First-principles data

scalar-relativistic MP2 gives an isolated S⁰–Cr⁰ atom pair (lowest electronic state found, head-on collision, vs. center-of-mass energy) (remark: not checked against measurements) a distance of closest approach (at 1 eV) of 1.605 Å, a distance of closest approach (at 3 eV) of 1.527 Å, a distance of closest approach (at 10 eV) of 1.368 Å, a distance of closest approach (at 30 eV) of 1.161 Å, a distance of closest approach (at 100 eV) of 0.901 Å and a distance of closest approach (at 300 eV) of 0.693 Å.
scalar-relativistic PBE0 gives an isolated pair of neutral F and K atoms (lowest electronic state found, head-on collision, by centre-of-mass energy) (remark: not checked against measurements) a distance of closest approach (at 1 eV) of 1.476 Å, a distance of closest approach (at 3 eV) of 1.410 Å, a distance of closest approach (at 10 eV) of 1.248 Å, a distance of closest approach (at 30 eV) of 1.009 Å, a distance of closest approach (at 100 eV) of 0.766 Å and a distance of closest approach (at 300 eV) of 0.574 Å.
scalar-relativistic CCSD(T) predicts that an isolated O⁰–Te⁰ atom pair (lowest electronic state found, head-on collision, vs. center-of-mass energy) (remark: not checked against measurements) has a distance of closest approach (at 1000 eV) of 0.473 Å and a distance of closest approach (at 3000 eV) of 0.3054 Å.
scalar-relativistic CCSD(T) predicts that an isolated Cr⁰–Rh⁰ atom pair (lowest electronic state found, head-on collision, vs. center-of-mass energy) (remark: not checked against measurements; less sure, as one determinant describes the pair poorly) has a distance of closest approach (at 1 eV) of 1.643 Å and a distance of closest approach (at 3 eV) of 1.561 Å.
scalar-relativistic MP2 gives an isolated Y⁰–Mo⁰ atom pair (lowest electronic state found, head-on collision, vs. center-of-mass energy) (remark: not checked against measurements) a distance of closest approach (at 30 eV) of 1.376 Å, a distance of closest approach (at 100 eV) of 1.136 Å, a distance of closest approach (at 300 eV) of 0.907 Å, a distance of closest approach (at 1000 eV) of 0.656 Å and a distance of closest approach (at 3000 eV) of 0.4683 Å.
scalar-relativistic Hartree-Fock gives an isolated pair of neutral In and Hf atoms (lowest electronic state found, head-on collision, by centre-of-mass energy) (remark: not checked against measurements; lacks spin-orbit coupling, which matters here) a distance of closest approach (at 1 eV) of 2.371 Å, a distance of closest approach (at 3 eV) of 2.162 Å, a distance of closest approach (at 10 eV) of 1.865 Å, a distance of closest approach (at 30 eV) of 1.553 Å and a distance of closest approach (at 100 eV) of 1.234 Å.
scalar-relativistic MP2 gives an isolated pair of neutral O and La atoms (lowest electronic state found, head-on collision, by centre-of-mass energy) (remark: not checked against measurements; less sure, as one determinant describes the pair poorly; the basis may hold a barely bound electron too tightly) a distance of closest approach (at 3000 eV) of 0.3125 Å.
scalar-relativistic MP2 predicts that an isolated pair of neutral O and Pt atoms (lowest electronic state found, head-on collision, by centre-of-mass energy) (remark: not checked against measurements; lacks spin-orbit coupling, which matters here) has a distance of closest approach (at 1 eV) of 1.363 Å, a distance of closest approach (at 3 eV) of 1.325 Å, a distance of closest approach (at 10 eV) of 1.232 Å, a distance of closest approach (at 30 eV) of 1.089 Å and a distance of closest approach (at 100 eV) of 0.884 Å.
scalar-relativistic LDA predicts that an isolated Br⁰–Mo⁰ atom pair (lowest electronic state found, head-on collision, vs. center-of-mass energy) (remark: not checked against measurements) has a distance of closest approach (at 1000 eV) of 0.631 Å and a distance of closest approach (at 3000 eV) of 0.4555 Å.
scalar-relativistic PBE0 gives an isolated Co⁰–Cu⁰ atom pair (lowest electronic state found, head-on collision, vs. center-of-mass energy) (remark: not checked against measurements) a distance of closest approach (at 1000 eV) of 0.527 Å and a distance of closest approach (at 3000 eV) of 0.377 Å.
scalar-relativistic PBE0 predicts that an isolated pair of neutral Mn and Ba atoms (lowest electronic state found, head-on collision, by centre-of-mass energy) (remark: not checked against measurements) has a distance of closest approach (at 1 eV) of 2.238 Å, a distance of closest approach (at 3 eV) of 1.909 Å, a distance of closest approach (at 10 eV) of 1.626 Å, a distance of closest approach (at 30 eV) of 1.368 Å, a distance of closest approach (at 100 eV) of 1.093 Å and a distance of closest approach (at 300 eV) of 0.861 Å.
scalar-relativistic r2SCAN predicts that an isolated Cd⁰–Ta⁰ atom pair (lowest electronic state found, head-on collision, vs. center-of-mass energy) (remark: not checked against measurements) has a distance of closest approach (at 300 eV) of 0.967 Å, a distance of closest approach (at 1000 eV) of 0.730 Å and a distance of closest approach (at 3000 eV) of 0.538 Å.
scalar-relativistic r2SCAN predicts that an isolated B⁰–Se⁰ atom pair (lowest electronic state found, head-on collision, vs. center-of-mass energy) (remark: not checked against measurements) has a distance of closest approach (at 1 eV) of 1.319 Å, a distance of closest approach (at 3 eV) of 1.276 Å, a distance of closest approach (at 10 eV) of 1.170 Å, a distance of closest approach (at 30 eV) of 1.004 Å, a distance of closest approach (at 100 eV) of 0.755 Å and a distance of closest approach (at 300 eV) of 0.540 Å.
scalar-relativistic Hartree-Fock predicts that an isolated Mg⁰–In⁰ atom pair (lowest electronic state found, head-on collision, vs. center-of-mass energy) (remark: not checked against measurements) has a distance of closest approach (at 1000 eV) of 0.521 Å and a distance of closest approach (at 3000 eV) of 0.3501 Å.
scalar-relativistic LDA predicts that an isolated Cu⁰–In⁰ atom pair (lowest electronic state found, head-on collision, vs. center-of-mass energy) (remark: not checked against measurements) has a distance of closest approach (at 1 eV) of 1.808 Å, a distance of closest approach (at 3 eV) of 1.724 Å, a distance of closest approach (at 10 eV) of 1.559 Å, a distance of closest approach (at 30 eV) of 1.350 Å, a distance of closest approach (at 100 eV) of 1.096 Å and a distance of closest approach (at 300 eV) of 0.858 Å.
scalar-relativistic CCSD(T) gives an isolated N⁰–Se⁰ atom pair (lowest electronic state found, head-on collision, vs. center-of-mass energy) (remark: not checked against measurements) a distance of closest approach (at 3000 eV) of 0.2475 Å.
scalar-relativistic PBE0 gives an isolated pair of neutral Rb and Cd atoms (lowest electronic state found, head-on collision, by centre-of-mass energy) (remark: not checked against measurements) a distance of closest approach (at 1000 eV) of 0.677 Å and a distance of closest approach (at 3000 eV) of 0.4769 Å.
scalar-relativistic r2SCAN gives an isolated Mg⁰–Ge⁰ atom pair (lowest electronic state found, head-on collision, vs. center-of-mass energy) (remark: not checked against measurements) a distance of closest approach (at 1 eV) of 1.918 Å, a distance of closest approach (at 3 eV) of 1.769 Å, a distance of closest approach (at 10 eV) of 1.501 Å, a distance of closest approach (at 30 eV) of 1.187 Å, a distance of closest approach (at 100 eV) of 0.896 Å and a distance of closest approach (at 300 eV) of 0.679 Å.
scalar-relativistic Hartree-Fock gives an isolated Co⁰–Ge⁰ atom pair (lowest electronic state found, head-on collision, vs. center-of-mass energy) (remark: not checked against measurements) a distance of closest approach (at 1000 eV) of 0.548 Å and a distance of closest approach (at 3000 eV) of 0.3865 Å.
scalar-relativistic r2SCAN gives an isolated N⁰–Ti⁰ atom pair (lowest electronic state found, head-on collision, vs. center-of-mass energy) (remark: not checked against measurements; r2SCAN's free Ti atom has a configuration that isn't the lowest in CCSD(T)) a distance of closest approach (at 1 eV) of 1.199 Å, a distance of closest approach (at 3 eV) of 1.157 Å, a distance of closest approach (at 10 eV) of 1.057 Å, a distance of closest approach (at 30 eV) of 0.912 Å and a distance of closest approach (at 100 eV) of 0.722 Å.
scalar-relativistic MP2 gives an isolated Na⁰–Au⁰ atom pair (lowest electronic state found, head-on collision, vs. center-of-mass energy) (remark: not checked against measurements; less sure, as one determinant describes the pair poorly) a distance of closest approach (at 30 eV) of 1.292 Å.
scalar-relativistic CCSD(T) predicts that an isolated F⁰–Ta⁰ atom pair (lowest electronic state found, head-on collision, vs. center-of-mass energy) (remark: not checked against measurements; lacks spin-orbit coupling, which matters here) has a distance of closest approach (at 1 eV) of 1.381 Å, a distance of closest approach (at 3 eV) of 1.343 Å, a distance of closest approach (at 10 eV) of 1.250 Å, a distance of closest approach (at 30 eV) of 1.101 Å and a distance of closest approach (at 100 eV) of 0.887 Å.
scalar-relativistic Hartree-Fock gives an isolated Na⁰–Ca⁰ atom pair (lowest electronic state found, head-on collision, vs. center-of-mass energy) (remark: not checked against measurements) a distance of closest approach (at 1000 eV) of 0.4073 Å and a distance of closest approach (at 3000 eV) of 0.247 Å.
scalar-relativistic LDA gives an isolated Mg⁰–Zn⁰ atom pair (lowest electronic state found, head-on collision, vs. center-of-mass energy) (remark: not checked against measurements) a distance of closest approach (at 1 eV) of 2.134 Å, a distance of closest approach (at 3 eV) of 1.849 Å, a distance of closest approach (at 10 eV) of 1.479 Å, a distance of closest approach (at 30 eV) of 1.156 Å, a distance of closest approach (at 100 eV) of 0.882 Å and a distance of closest approach (at 300 eV) of 0.664 Å.